| Compound | Symmetry | System | Method | Remark | Result |
|---|---|---|---|---|---|
| Ti(CH3CH(CH3)O)2N adsorbed on N/Ti-terminated TiN(100) | - | - | rev-vdW-DF2 | - | net Bader charge on the adsorbate -0.77 e; work function change on adsorption (one adsorbate per 1.34 nm²) -0.14 eV; highest harmonic wavenumber of the adsorbate 3010 cm-1 |
| reaction Rh(C2H4)2(Cp)* + H* → Rh(C2H4)2* + CpH* on Rh(111) | - | - | harmonic transition-state theory on r2SCAN+rVV10//rev-vdW-DF2 | the same calculation in rev-vdW-DF2 missed its lab check on barriers; only an estimate, as no saddle converged; the slab's lower magnetic state isn't used | log10 of the forward rate constant in s⁻¹ (200 °C, per site at unit coverages) 2.8; log10 of the forward rate constant in s⁻¹ (300 °C, per site at unit coverages) 4.6; log10 of the forward rate constant in s⁻¹ (400 °C, per site at unit coverages) 5.9; log10 of the backward rate constant in s⁻¹ (300 °C, per site at unit coverages) -6.8 |
| low-density non-crystalline InGaZnO4 (mass density 4.75 g/cm³) | - | O atom (bonded to 1 In and 2 Zn at 1.87 to 2.04 Å), defect-free, quenched sample 5 | LAK on r2SCAN geometries | such values missed their lab check; a learned potential made the glass | quadrupole coupling C_Q of ¹⁷O 4.87 MHz |
| oxygen vacancy with 2 incorporated hydrogen atoms near the interface of amorphous SiO2 on amorphous InGaZnO4 | - | 0.3 Å into the amorphous SiO2 from interface 1 | r2SCAN | one site in one model; a nearby site is lower; a lower state of another sort isn't counted; binding against interstitial H probably comes from the glass's unlike sites, not an attraction; not checked against measurements | binding energy (positive if bound) relative to 2 separate atoms of interstitial H 4.1 Å into the amorphous SiO2 (Fermi level at mid-gap of amorphous InGaZnO4) 0.84 eV |
| amorphous SiO2 with 4.1 OH per nm², carrying the product of Ru(chd)(CO)3 → Ru(chd)(CO)2* + CO | - | reaction Ru(chd)(CO)2* + H2 → Ru(chd)(CO)2(H2) (which leaves the surface), 1.45 nm² cell, gas at 10 Pa | transition-state theory on r2SCAN+rVV10 | not checked against measurements; one patch of a glass that a learned potential made; the precursor's own reaction is doubtful; the slab has a lower form | Arrhenius activation energy of desorption of the gaseous product (250 °C) 0.58 eV; log10 of the prefactor of desorption of the gaseous product in s⁻¹ (250 °C) 17.8; log10 of the rate constant of desorption of the gaseous product in s⁻¹ (250 °C) 12.2 |
| amorphous In-Ga-Zn oxide (In:Ga:Zn = 1:1:2) | - | O atom (bonded to 4 Zn; 3.04 Å from the defect) at an O vacancy holding one H (charge +1; as H on metal; the missing O was bonded to 2 In and 2 Zn; nearest metals Zn at 1.8 Å, In at 2.1 Å, In at 2.3 Å, Zn at 2.5 Å and In at 3.1 Å) | HSE06 on r2SCAN geometries | such values missed their lab check; a learned potential made the glass | quadrupole coupling C_Q of ¹⁷O -2.10 MHz |
| gaseous PPhCl2⁺ | - | doublet, cation of: dichloro(phenyl)phosphine | ωB97X-D3(BJ) | - | Hirshfeld charge on the P atom 0.42 e; Hirshfeld charge on the phenyl ligand 0.34 e; Hirshfeld charge on each Cl atom 0.12 e; Hirshfeld spin population on the P atom 0.52; Hirshfeld spin population on the phenyl ligand 0.23; Hirshfeld spin population on each Cl atom 0.13 |
| isolated neutral P–Ag atom pair | - | lowest electronic state found, relative to the separate atoms | scalar-relativistic Hartree-Fock | not checked against measurements | interaction energy (0.6 Å apart) 751.4 eV; interaction energy (0.7 Å apart) 461.7 eV; interaction energy (0.8 Å apart) 287.6 eV; interaction energy (0.9 Å apart) 174.2 eV; interaction energy (1 Å apart) 106.8 eV; interaction energy (1.1 Å apart) 67.20 eV |
| BCl3 adsorbed on bare Cu2O(111) | - | coverage 0.81 per nm², intact | RPBE-D3//r2SCAN+rVV10 | not checked against measurements; the surface is metastable, as it has a lower form | adsorption energy (negative if bound) -2.22 eV |
| cubic AsIn | F-43m, No. 216 | substitutional Ti on the In site at the (111) intrinsic stacking fault, charge +1, relative to its site in the bulk on the polar fault's lower-energy side | r2SCAN (VASP) | not checked against measurements; uncertain by about 0.005 eV from the potential step across the fault | site energy (0.4 Å from the fault's middle towards the cation face, in hexagonal stacking) -0.051 eV; site energy (3.1 Å from the fault's middle towards the anion face, in hexagonal stacking) -0.031 eV; site energy (4.0 Å from the fault's middle towards the cation face, in cubic stacking) -0.011 eV; site energy (11.1 Å from the fault's middle towards the cation face, in cubic stacking) 0.001 eV |
| Te(SH)⁻ formation by electron attachment to gas-phase TeH(SH) with loss of a neutral hydrogen atom | - | - | B2GP-PLYP-D3(BJ)//ωB97X-D3(BJ) | not checked against measurements | thermochemical threshold energy at 0 K 0.51 eV |
| β-Si3N4 (0001) with surface densities of 6.0 nm⁻² for NH2 and 6.0 nm⁻² for NH | - | C atom (in C2H11AlHfN3; bonded to 3 H and Al; C-Al 1.97 Å) of the adsorbed product of the step Hf-N-H* + AlMe3 → Hf-N-AlMe2* + CH4 (earlier: HfCl4 binds at N-H and loses Cl as HCl, then NH3 replaces the grafted group's Cl with NH2, releasing HCl (three times)), coverage 0.67 per nm² | r2SCAN on r2SCAN+rVV10 geometries | the product may have lower forms | Bader charge of C (ground state) -0.67 e; Bader charge of C (with the core hole, counting its charge) -1.33 e; adsorbate's gain of Bader electrons with the core hole (which overstates the charge transfer) 0.13 |
| monolayer of PtSe2 sliding over an identically oriented SnS2 monolayer from the AbC AbC to the AbC BcA arrangement | - | sites lettered from the bottom, anions in capitals, strained to a common lattice | optB86b-vdW | not checked against measurements | lattice constant 3.690 Å; change in the electrostatic potential step (vacuum above minus below) 73.0 mV; switchable 2D polarization (half the magnitude of the change in the vertical dipole per area) 0.323 pC/m |
| clean Mo(110) surface | - | reaction MoOCl4 → MoCl4* + O* at a full inhibitor layer of butanal (bound by butanal → C4H7O* + ½ H2; 5.9 per nm²), 1.54 nm² cell | optB88-vdW//r2SCAN+rVV10 | not checked against measurements; an unconfirmed saddle; its electronic state is in doubt | transition-state energy (relative to the separated reactants) 0.25 eV; shift of the transition-state energy by the inhibitor (inhibited less uninhibited surface, each at its best site) 5.85 eV |
| clean Ru(0001) surface | - | reaction Ru(EtCp)2 → C14H17Ru* + H* (by C-H scission; Ru(EtCp)2 = bis(ethylcyclopentadienyl)ruthenium), 1.01 nm² cell, gas at 10 Pa | transition-state theory on optB88-vdW//r2SCAN+rVV10 | r2SCAN+rVV10 missed its lab check on sticking probabilities; a higher saddle may lie on the way; assumes that the H is carried off; crowded by its periodic images; the adsorbed molecule has a nearly broken bond | log10 of the net rate per site in s⁻¹, ignoring competing reactions (150 °C) 4.2; log10 of the net rate per site in s⁻¹, ignoring competing reactions (250 °C) 4.1; log10 of the net rate per site in s⁻¹, ignoring competing reactions (350 °C) 4.1; log10 of the net rate per site in s⁻¹, ignoring competing reactions (450 °C) 4.1 |
| Al(CH3)3 adsorbed on Al/Ir-terminated IrAl(110) | - | - | detailed balance with unit sticking on rev-vdW-DF2 | this method missed its lab check on binding energies; a bond is so stretched that an adsorbate may be little more than its pieces; some starts fell apart, so it may be short-lived | log10 of the desorption rate constant in s⁻¹ (200 °C) -1.0; log10 of the desorption rate constant in s⁻¹ (300 °C) 2.1; log10 of the desorption rate constant in s⁻¹ (400 °C) 4.3 |